crystal; symmetry; theory; maximum altermagnetic splitting ΔE_max [eV]; average altermagnetic spin splitting [eV]; E(lowest non-altermagnetic order) − E(lowest altermagnetic order) [meV per magnetic atom]
LiMnH3; R3c; DFT-r2SCAN; 0.20; 0.049; 23.7
CuNiF4; I41md; DFT-r2SCAN; 0.12; 0.023; 11.3